Q: What does r2SCAN meta-GGA give for Hg2Mg4SeTe5 [P3m1, No. 156] (uniaxial strain ε = -1.6% along [11-20])?
A: The lowest zone-center optical phonon frequency (negative if imaginary) is 15.57 cm-1.

Task: estimate the r2SCAN meta-GGA result for CsRb2ReO4 [I-4, No. 82] (biaxially strained by +0.8% in the (001) plane).
Answer: lowest zone-center optical phonon frequency (negative if imaginary) 55.65 cm-1, one-third of the trace of the high-frequency dielectric tensor 3.047, direction-averaged n(0) 1.746 and optical birefringence (extraordinary minus ordinary) -0.052

Q: What does DFT (PBEsol) give for AuAsO4 [C2/c, No. 15] (remark: doubtful: it relaxed to a cell whose proportions differ from the given one's by over 8%)?
A: The lowest zone-center optical phonon frequency (negative if imaginary) is 79.05 cm-1, the average lattice thermal conductivity at room temperature is 8.302 W/m-K and the mean κ_lat of the monoisotopic crystal at room temperature is 8.305 W/m-K.

Task: estimate the rVV10 result for Hf2ZrSe2Te4 [P3m1, No. 156] (uniaxial strain ε = +0.8% along [11-20]).
Answer: lowest zone-center optical phonon frequency (negative if imaginary) 17.22 cm-1

Task: estimate the HISS result for MgZr3N [Pmmm, No. 47] (uniaxial strain ε = -3.6% along [100]).
Answer: lowest zone-center optical phonon frequency (negative if imaginary) 143.9 cm-1

Q: What does DFT (PBEsol) give for Al6PAs5 [P-4m2, No. 115] (under 1 GPa pressure)?
A: The lowest zone-center optical phonon frequency (negative if imaginary) is 63.99 cm-1, the average lattice thermal conductivity at room temperature is 42.72 W/m-K, the lattice contribution to the thermal conductivity normal to the c axis at room temperature is 47.60 W/m-K, the lattice thermal conductivity parallel to c (300 K) is 32.96 W/m-K and the mean κ_lat of the monoisotopic crystal at room temperature is 42.72 W/m-K.

Q: What does PET-MAD-S 1.6 (machine-learned potential) give for YAlH6 [R-3m, No. 166]?
A: The lowest zone-center optical phonon frequency (negative if imaginary) is -244.7 cm-1.

Q: What does DFT (PBEsol) give for Pd4Ni [Immm, No. 71]?
A: The lowest zone-center optical phonon frequency (negative if imaginary) is 74.99 cm-1.

Task: estimate the HSE06 hybrid DFT result for PtCu4 [I4/m, No. 87].
Answer: lowest zone-center optical phonon frequency (negative if imaginary) 126.8 cm-1

Q: What does r2SCAN meta-GGA give for ilmenite-type ZnSiO3 [R-3, No. 148] (uniaxial strain ε = -2.25% along [1-100])?
A: The lowest zone-center optical phonon frequency (negative if imaginary) is 148.8 cm-1.

Q: What does r2SCAN meta-GGA give for SrMg2P2 [P-3m1] (+1.6% uniaxial strain along [0001])?
A: The lowest zone-center optical phonon frequency (negative if imaginary) is 124.1 cm-1, the average lattice thermal conductivity at room temperature is 7.058 W/m-K, the lattice contribution to the thermal conductivity normal to the c axis at room temperature is 7.824 W/m-K, the lattice thermal conductivity parallel to c (300 K) is 5.524 W/m-K and the mean κ_lat of the monoisotopic crystal at room temperature is 7.163 W/m-K.

Q: What does DFT (PBEsol) give for In2AlAs2Sb [P3m1, No. 156] (same cell size and shape as In2AlP2Sb)?
A: The lowest zone-center optical phonon frequency (negative if imaginary) is 26.91 cm-1.

Task: estimate the rVV10 result for hexagonal GeSb4Te7 [P-3m1] (+2.4% uniaxial strain along [1-100]).
Answer: lowest zone-center optical phonon frequency (negative if imaginary) -43.44 cm-1

Q: What does r2SCAN meta-GGA give for Ba2CuNiO4 [C2/m] (-2% biaxial strain in the (001) plane)?
A: The lowest zone-center optical phonon frequency (negative if imaginary) is 46.42 cm-1.

Task: estimate the SevenNet-0 (machine-learned potential) result for Ba3Bi2O5Se [P4/mmm, No. 123].
Answer: lowest zone-center optical phonon frequency (negative if imaginary) -43.80 cm-1

Task: estimate the PET-OMat-S (machine-learned potential) result for InAl3As3Bi [P3m1].
Answer: lowest zone-center optical phonon frequency (negative if imaginary) 33.62 cm-1, average lattice thermal conductivity at room temperature 9.704 W/m-K, lattice contribution to the thermal conductivity normal to the c axis at room temperature 11.68 W/m-K, lattice thermal conductivity parallel to c (300 K) 5.744 W/m-K and mean κ_lat of the monoisotopic crystal at room temperature 9.706 W/m-K

Q: What does rVV10 give for SnTe [Pnma, No. 62] (under 3 GPa pressure)?
A: The lowest zone-center optical phonon frequency (negative if imaginary) is 21.43 cm-1.

Q: What does DFT-LDA give for SrRu2O6 [P-31m, No. 162] (biaxially strained by -3% in the (0001) plane)?
A: The lowest zone-center optical phonon frequency (negative if imaginary) is 105.0 cm-1.

Task: estimate the DFT (PBEsol) result for NaH2I [Pmmn] (remark: doubtful: two programs disagree under PBEsol).
Answer: lowest zone-center optical phonon frequency (negative if imaginary) -157.9 cm-1

Q: What does PET-OMAD-S (machine-learned potential) give for AuAs [Cmcm, No. 63]?
A: The lowest zone-center optical phonon frequency (negative if imaginary) is 62.57 cm-1.

Task: estimate the r2SCAN meta-GGA result for HfSi3C4 [Amm2, No. 38].
Answer: lowest zone-center optical phonon frequency (negative if imaginary) 140.7 cm-1

Q: What does SevenNet-0 (machine-learned potential) give for CaRh2TlSn [I4mm, No. 107] (under 5 GPa pressure) (remark: doubtful: it relaxed to a cell whose proportions differ from the given one's by over 8%)?
A: The lowest zone-center optical phonon frequency (negative if imaginary) is 63.89 cm-1.

Task: estimate the HSE06+D3(BJ) result for 1T-NbSe2 (under 2 GPa pressure).
Answer: lowest zone-center optical phonon frequency (negative if imaginary) 164.5 cm-1

Task: estimate the r2SCAN meta-GGA result for Cs3AuI2 [I4/mmm].
Answer: lowest zone-center optical phonon frequency (negative if imaginary) 15.23 cm-1